Calculated properties

## CoFS in P2/m, calculated at 300 K
r²SCAN results
frequency at 50% cumulative lattice thermal conductivity: 90 cm-1
frequency at 90% cumulative lattice thermal conductivity: 210 cm-1

## Cs3Sr2USe6 in C2/m, at 600 K
r²SCAN+rVV10 results
frequency at 50% cumulative lattice thermal conductivity: 29 cm-1
frequency at 90% cumulative lattice thermal conductivity: 88 cm-1

## AlCa2NbO6 in P2_1/c, calculated at 300 K
r²SCAN results
frequency at 50% cumulative lattice thermal conductivity: 90 cm-1
frequency at 90% cumulative lattice thermal conductivity: 308 cm-1

## kagome Fe3Sn2 in R-3m, at 300 K
r²SCAN results
frequency at 50% cumulative lattice thermal conductivity: 61 cm-1
frequency at 90% cumulative lattice thermal conductivity: 194 cm-1

## Be17Ca12O29 in F-43m, calculated at 600 K
r²SCAN results
frequency at 50% cumulative lattice thermal conductivity: 77 cm-1
frequency at 90% cumulative lattice thermal conductivity: 149 cm-1

## AsTeY in Pnma, calculated at 300 K
r²SCAN+rVV10 results
frequency at 50% cumulative lattice thermal conductivity: 60 cm-1
frequency at 90% cumulative lattice thermal conductivity: 128 cm-1

## Ba3Cu2Rb2S10Sb2 in C2/m, calculated at 300 K
r²SCAN+rVV10 results
frequency at 50% cumulative lattice thermal conductivity: 28 cm-1
frequency at 90% cumulative lattice thermal conductivity: 80 cm-1

## beta-Y2Si2O7 in C2/m, at 300 K
r²SCAN results
frequency at 50% cumulative lattice thermal conductivity: 75 cm-1
frequency at 90% cumulative lattice thermal conductivity: 223 cm-1

## La2MgO6Pd in P2_1/c, calculated at 300 K
r²SCAN results
frequency at 50% cumulative lattice thermal conductivity: 53 cm-1
frequency at 90% cumulative lattice thermal conductivity: 138 cm-1

## chalcopyrite As2SnZn, calculated at 300 K
r²SCAN+rVV10 results
frequency at 50% cumulative lattice thermal conductivity: 40 cm-1
frequency at 90% cumulative lattice thermal conductivity: 98 cm-1

## Al2Cs3F9 in P6_3/mmc, calculated at 300 K
r²SCAN results
frequency at 50% cumulative lattice thermal conductivity: 33 cm-1
frequency at 90% cumulative lattice thermal conductivity: 323 cm-1

## Ba2C2F3GdO6 in Pbcn, calculated at 600 K
r²SCAN results
frequency at 50% cumulative lattice thermal conductivity: 38 cm-1
frequency at 90% cumulative lattice thermal conductivity: 100 cm-1